First-principles data

HSE06 gives Al(Ga) (site 3 of 3) in Ga3InSc2N6 [Pm] (1 in 6) a calculated widest DOS gap near the Fermi level EF of 2.025 eV and a calculated occupied-unoccupied gap of 2.025 eV.